Simulation summary

Compound	Space group	Theory	E_f [eV atom⁻¹]
cubic magnesium tungsten selenide MgW5Se8	F-43m, No. 216	DFT (r2SCAN)	-0.09